Computed values

[HSE06] CaGe2(BO3)2 (#148): calculated VBM–CBM gap = 4.66 eV